[optB88-vdW//rev-vdW-DF2] atomic Pt adsorbed on Si-terminated PtSi(011) (axes b < a < c) (remark: the same calculation in rev-vdW-DF2 missed its lab check): formation energy with respect to Pt(s) = 0.49 eV
[r2SCAN on r2SCAN+rVV10 geometries] monoclinic HfO₂(1̄11) hydroxylated to 2.3 bridged and 2.3 terminal OH groups/nm², adsorbed product of the step O-H* + O-HfCl3* → (O)2HfCl2* + HCl (earlier: HfCl4 binds at O-H and loses Cl as HCl), 0.76 nm⁻² coverage (remark: the product may have lower forms): vacuum level (VL) shift due to the adsorbate, referenced to the adsorbate-free surface = 0.33 eV
[harmonic transition-state theory on rev-vdW-DF2] reaction Mo(CH₂CHCHCH₂)₂* + O* → Mo(CH₂CHCHCH₂)(CH₂CHCCH₂)* + OH* on the Mo(110) surface (remark: this method missed its lab check on barriers; the barrier may be far too high, as the path may not begin at the reactant's lowest pose): log10 of the forward rate coefficient in s⁻¹ per surface site at 200 °C, for unit coverages of the reactants = -4.4, log10 of the forward rate coefficient in s⁻¹ per surface site at 300 °C, for unit coverages of the reactants = -1.3, log10 of the forward rate coefficient in s⁻¹ per surface site at 400 °C, for unit coverages of the reactants = 0.9, log₁₀(k_−1/s⁻¹), reverse step, per site with θ = 1 for each reacting adsorbate, T = 300 °C = 6.0
[r²SCAN] amorphous In-Ga-Zn-O (In:Ga:Zn = 4:2:3), O atom (bonded to 1 In, 1 Ga and 2 Zn; 3.12 Å from the defect) at interstitial H (charge +1; as a hydroxyl; nearest metals Zn at 2.3 Å, In at 2.4 Å, Ga at 2.5 Å, Zn at 2.7 Å and In at 3.0 Å) (remark: not checked against measurements; a learned potential made the glass; includes a lasting rearrangement of the glass; without the cell's charged background, about 0.2 eV higher per unit of positive charge; with the core hole its sign may differ): initial-state O 1s binding energy relative to the average for oxygen in the defect-free film = 0.87 eV, initial-state O 1s core-level binding energy shift relative to the same atom in the defect-free structure = 0.04 eV
[LAK on r2SCAN geometries] amorphous In-Ga oxide (In:Ga = 3:1), Ga atom (bonded to 4 O; 2.75 Å from the defect) at interstitial H (charge -1; as H on metal; nearest metals In at 1.9 Å, In at 2.0 Å, Ga at 2.8 Å, Ga at 3.2 Å and In at 3.4 Å) (remark: such values missed their lab check; a learned potential made the glass; usually not the lowest form at this charge): gallium-71 quadrupolar coupling C_Q = 14.4 MHz
[r2SCAN ΔSCF] a-Ga-Zn-O (cation ratio Ga:Zn = 5:1), Ga atom (with a share of the trapped electrons; neighbours O at 1.83, 1.88 and 1.98 Å; nearest metal Ga at 2.44 Å; 1.7 Å from the defect) at an O vacancy holding one H (charge -1; as H on metal; the missing O was bonded to 3 Ga; nearest metals Ga at 1.5 Å, Ga at 1.7 Å, Ga at 1.9 Å, Ga at 3.3 Å and Ga at 3.5 Å) (remark: not checked against measurements; a learned potential made the glass; metals trap two of the electrons, and in HSE06 such forms are almost never as stable as charge +1; without the cell's charged background, about 0.2 eV higher per unit of positive charge): Ga 2p BE shift vs. mean Ga BE of the defect-free film = -0.53 eV
[PBEsol ΔSCF on HSE06 geometries] Si3N4 on the polar faces of Al0.25Ga0.75N, N atom (bonded to 3 Ga at 1.86 to 1.88 Å; 4.0 Å from the defect's centre; 0.8 Å into the Al0.25Ga0.75N from the interface at the N face (000-1) of Al0.25Ga0.75N) at a Si dangling bond (backed by three N) (charge -1; 1.0 Å into the amorphous Si3N4 from the interface at the N face (000-1) of Al0.25Ga0.75N) in a stack (remark: atoms' shifts narrowly missed their lab check; one small model of the interface): N 1s binding energy shift referenced to the average in the interior of defect-free Al₀.₂₅Ga₀.₇₅N = -1.04 eV, initial-state term of the N 1s XPS chemical shift, measured from the mean peak position within the Al₀.₂₅Ga₀.₇₅N layer of the defect-free model = -0.89 eV, N 1s CLS, final-state term (zero at the mean line inside defect-free Al₀.₂₅Ga₀.₇₅N) = -0.15 eV
[r²SCAN] excess Ru atom in non-crystalline GeSe₂, charge state q = +1, lowest-energy site per supercell, averaged over supercells (remark: this method missed its lab check; a learned potential made the glass; the guest binds to a flaw of the glass in some cells; an electronic state is unsure): d_NN of Ru = 2.37 Å
[binary-encounter-Bethe (BEB) theory on Hartree-Fock orbitals with an ωB97M-V threshold] gaseous AlCl2(NEt2), name: dichloro(diethylamido)aluminium (remark: not checked against measurements): σ_max (total electron-impact ionization) = 21.0 Å², electron impact energy at maximum σ_ion = 74 eV
[LAK on r2SCAN geometries] amorphous In-Ga-Zn-O (In:Ga:Zn = 1:1:4), O atom (bonded to 1 In, 1 Ga and 1 Zn; to 1 In, 1 Ga and 2 Zn without the defect; 1.62 Å from the defect) at interstitial H (charge +1; as a hydroxyl; nearest metals Zn at 2.3 Å, Ga at 2.4 Å, Ga at 2.7 Å, Zn at 2.8 Å and Zn at 3.2 Å) (remark: such values missed their lab check; a learned potential made the glass; includes a lasting rearrangement of the glass): ¹⁷O quadrupolar coupling constant C_Q = -2.70 MHz
[LC-ωPBE-D3(BJ)/SMD//B3LYP-D4] the aqueous cleavage of the Si-O bond of Si(OSiH3)2F-OSiH3 (a cluster model of SiO2) by water (helped by F⁻), 3 further explicit waters, etchant at 1 mol/L, associative path (remark: this method missed its lab check): relative Gibbs energy of the pre-reactive complex (25 °C, separated reactants as zero) = 24.0 kJ mol⁻¹, Gibbs free energy of the first transition state (Si-O bond formation) relative to the separated reactants at 25 °C = 52.3 kJ mol⁻¹, relative free energy ΔG of the adduct IM1 at 25 °C (separated reactants taken as zero) = 38.9 kJ mol⁻¹, relative Gibbs energy of TS2 (2 H transfers, 25 °C, separated reactants = 0) = 47.6 kJ mol⁻¹, ΔG(IM2) relative to isolated reactants (adduct, T = 25 °C) = 37.9 kJ mol⁻¹, ΔG(isolated reactants → TS3) at 25 °C with Si-O bond breaking and H transfer in TS3 = 47.4 kJ mol⁻¹
[rev-vdW-DF2//r2SCAN+rVV10] TiN(111), with a full layer of O in the places of the next N, and H on one O in three, reaction O-H* + MoO2Cl2 → O-MoO2Cl* + HCl (first ligand exchange), 0.93 nm² cell (remark: r2SCAN+rVV10 missed its lab check on barriers; the path was followed in a higher electronic state): activation barrier from the adsorbed state = 0.77 eV, apparent activation energy (TS relative to the separated reactants) = -0.19 eV, E_a,rev (from an intermediate) = 0.50 eV, energetic span of the reaction path, desorption included (largest rise from any state to a later one) = 0.82 eV
[ωB97M-V//ωB97X-D3(BJ)] gaseous VMe2⁻, anion of: dimethylvanadium: multiplicity of the electronic ground state = 5
[r²SCAN] Gd-doped wurtzite AlN with Gd on 33.3% of cation sites, (0001) film, -3% biaxial strain, one Al₃₂Gd₁₆N₄₈ SQS (remark: the same calculation in r2SCAN+rVV10 missed its lab check): high-frequency dielectric constant perpendicular to the c axis = 5.45, ε∞ (E ∥ c) = 5.49
[HSE06 (partly with r2SCAN force constants) + T-matrix and Boltzmann transport] cubic C in No. 227, potassium at a substitutional site, charge state +1, 2 unpaired electrons, free-carrier scattering neglected, defect concentration 1 × 10²⁰ cm⁻³ (remark: the same calculation in r2SCAN missed its lab check on dopants that give free carriers; leaves out scattering by the defect's spin or reorientation; from a small supercell, whose images affect the defect strongly; rough, as it relaxed to another structure than r2SCAN's; that move may be an artifact of one k-point): mean rate of pure mass-difference scattering of phonons by defects at 4 THz = 0.23 ns⁻¹, mean rate of pure mass-difference scattering of phonons by defects at 6 THz = 1.5 ns⁻¹, mean rate of pure mass-difference scattering of phonons by defects at 8 THz = 6.8 ns⁻¹, mean rate of pure mass-difference scattering of phonons by defects at 12 THz = 120 ns⁻¹, mean rate of pure mass-difference scattering of phonons by defects at 16 THz = 140 ns⁻¹, mean rate of pure mass-difference scattering of phonons by defects at 24 THz = 69 ns⁻¹
[CCSD(T)//ωB97X-D3(BJ)] the gas-phase dissociative ionization e⁻ + InMe2(NHMe) → InMe2⁺ + NHMe + 2 e⁻ (remark: not checked against measurements): thermodynamic energy threshold E_thr at 0 K = 8.87 eV